First-principles data

ωB97M-V without VV10//ωB97X-D3(BJ) predicts that gaseous P(O)H (name: hydridooxophosphorus) (remark: not checked against measurements) has a mean static electronic polarizability ⟨α⟩ of 4.18 Å3.
rev-vdW-DF2 with HSE06 band edges gives Cu incorporated on the In sublattice in indium nitride (with the pure elements as reservoirs) (remark: an unsure finite-size correction; not checked against measurements) a defect formation energy E^f for a mid-gap Fermi level of 2.61 eV and a ground-state defect charge for E$_F$ − E$_V$ = E$_g$/2 of 2 e.
r²SCAN-D4//ωB97X-D3(BJ) predicts that gaseous FeF(CO)2 (name: dicarbonylfluoroiron) (remark: not checked against measurements) has a vertical detachment energy of the anion of 2.65 eV.
RPBE ΔSCF on r²SCAN+rVV10 geometries gives a surface Ta atom (bonded to 4 N, and to O of the adsorbate; level with the adsorbate-free surface's top heavy atom) beside reacted O3 (split into 3 × O (on Ta)) on bare cubic TaN(100), distorted (coverage 0.65 per nm²) (remark: its lab check passed, but had no case like this; the thin slab distorts; the surface is metastable, as it has a lower form; the slab is probably too thin, so it may be 0.4 eV off; other products may be lower) a Ta 4f7/2 chemical shift referenced to the substrate's own Ta 4f7/2 line of 0.26 eV.
r²SCAN+rVV10 predicts that a C atom (bonded to 2 H, C and S) of intact adsorbed EtSH on amorphous Al2O3 with 7.2 OH per nm² (coverage 0.90 per nm²) (remark: one small patch, and a learned potential made the glass; the surface is metastable, as it has a lower form) has a C–H bond length of 1.09 Å, a bonded C–C distance of 1.51 Å, a C–S bond length of 1.83 Å and a height above the topmost non-hydrogen atom of the adsorbate-free surface of 0.8 Å.
transition-state theory on RPBE//r²SCAN+rVV10 gives the reaction GeH4(g) + Cl* → H* + GeH3Cl(g) (exchange with a surface group; the two bonds swap partners) at a surface Ge atom on Ge(001)-(2×1)-Cl surface (2.56 nm² cell) (remark: not checked against measurements) a log rate (base 10, s⁻¹ per free site) with the gas at 1 Torr as the initial state, at 300 °C of -13.9, a log rate (base 10, s⁻¹ per free site) with the gas at 1 Torr as the initial state, at 400 °C of -11.4 and a log rate (base 10, s⁻¹ per free site) with the gas at 1 Torr as the initial state, at 500 °C of -9.5.
HSE06 on r²SCAN geometries gives an O atom (bonded to 2 In and 1 Ga at 1.82 to 2.23 Å) in non-crystalline In–Ga–Zn oxide with [In]:[Ga]:[Zn] = 1:3:2 (defect-free, quenched sample 3) (remark: such values missed their lab check; a learned potential made the glass) a ¹⁷O quadrupole coupling constant (C_Q) of 4.15 MHz.
rev-vdW-DF2 predicts that CH3CH(CH3)NCCH2 adsorbed on Si-terminated CoSi2(111) has a ΔE$_{ZPE}$ upon adsorption of 0.08 eV, a net charge of the adsorbed species by Bader analysis of -1.14 e, a change in work function due to adsorption of one adsorbate per 1.12 nm² of -0.96 eV and a wavenumber of the stiffest harmonic adsorbate mode of 3026 cm⁻¹.
scalar-relativistic MP2 predicts that a pair of neutral Re and Hg atoms in vacuum (lowest electronic state found, head-on collision, by centre-of-mass energy) (remark: not checked against measurements) has a minimum internuclear distance at a collision energy of 300 eV of 1.025 Å.
HSE06 gives Mn on Hf's site in monoclinic HfO2 [P21/c] (charge -2, spin 5/2, about C1 symmetry, nucleus: Mn with 7 O at 2.09 to 2.44 Å, part of the defect and with the most spin) (remark: transition-metal guests' couplings missed their lab check; the orbital term is left out, and may be large) a principal value of A(⁵⁵Mn) with the smallest absolute value of -167 MHz, an intermediate-magnitude principal value of the ⁵⁵Mn hyperfine tensor of -167 MHz, a largest-magnitude principal value of the ⁵⁵Mn hyperfine tensor of -169 MHz and a ⁵⁵Mn A$_{iso}$ (core-polarisation contribution) of -239 MHz.
ωB97M-V/SMD//B3LYP-D4 with 12 explicit outer waters gives the aqueous acid–base equilibrium [NbOF$_2$(OH)(H$_2$O)$_2$] ⇌ H⁺ + [NbOF$_2$(OH)$_2$(H$_2$O)]⁻ (remark: this method missed its lab check; the method's mean absolute error on like measurements is 1.6 log units) an ionisation constant pKa at 25 °C of 3.9 and a standard Gibbs energy of reaction (Δ$_r$G°) at 25 °C of 22.1 kJ mol⁻¹.
PBEsol + Boltzmann transport with a constant mean free path gives Lu$_2$Au [Pnma, no. 62] (r2SCAN structure, axes b < a < c) (remark: the same calculation in r2SCAN missed its lab check; the mean Hall coefficient's sign depends on the scattering that is assumed) an apparent carrier conc. n$_{Hall}$ at 295 K (from magnitude of avg. R$_H$) of 2.60 ×10²² cm⁻³ and a Hall mobility at 295 K normalized to a 1 nm mean free path of 0.818 cm²/Vs.